Computed values

Formula  Space group  Theory  Result
C12H21NO3S  P21, #4  r2SCAN+rVV10  number of electrons in occupied 2p states per C atom 2.9; band center ε_2p − E_VBM of occupied C states -4.30 eV; number of electrons in occupied 1s states per H atom 0.7; band center ε_1s − E_VBM of occupied H states -4.99 eV; number of electrons in occupied 2p states per O atom 4.7; band center ε_2p − E_VBM of occupied O states -3.41 eV
RuAu2Cl6  C2/c, #15  r2SCAN+rVV10  number of electrons in occupied 5d states per Au atom 9.6; gold 5d band centre (filled states only, Fermi level at zero) -2.84 eV; number of electrons in occupied 4d states per Ru atom 6.4; ruthenium 4d band centre (filled states only, Fermi level at zero) -3.34 eV; number of electrons in occupied 3p states per Cl atom 5.3; chlorine 3p band centre (filled states only, Fermi level at zero) -3.47 eV
Ni2TiCa  P4/mmm, #123  r2SCAN  number of electrons in occupied 3d states per Ti atom 3.0; titanium 3d band centre (filled states only, Fermi level at zero) -2.22 eV; number of electrons in occupied 3d states per Ni atom 8.9; nickel 3d band centre (filled states only, Fermi level at zero) -1.97 eV
OsCs2Cl2F4  Fmmm, #69  r2SCAN+rVV10  number of electrons in occupied 2p states per F atom 5.6; band center ε_2p − E_VBM of occupied F states -5.47 eV
ordered SrCu2Sn0.5Ge1.5  P-4m2, #115  r2SCAN  number of electrons in occupied 3d states per Cu atom 9.7; copper 3d band centre (filled states only, Fermi level at zero) -3.25 eV; number of electrons in occupied 5s states per Sn atom 1.5; tin 5s band centre (filled states only, Fermi level at zero) -7.41 eV; number of electrons in occupied 5p states per Sn atom 3.0; tin 5p band centre (filled states only, Fermi level at zero) -3.11 eV
C10H17N5O5  P21, #4  r2SCAN+rVV10  number of electrons in occupied 2p states per N atom 3.7; band center ε_2p − E_VBM of occupied N states -5.83 eV
In7Se10  R32, #155  r2SCAN+rVV10  number of electrons in occupied 5s states per In atom 1.0; band center ε_5s − E_VBM of occupied In states -5.74 eV; number of electrons in occupied 5p states per In atom 1.6; number of electrons in occupied 4p states per Se atom 4.5; band center ε_4p − E_VBM of occupied Se states -2.23 eV
Ca3Mn2CmO8  P4mm, #99  r2SCAN+U  number of electrons in occupied 2p states per O atom 5.1; oxygen 2p band centre (filled states only, Fermi level at zero) -4.10 eV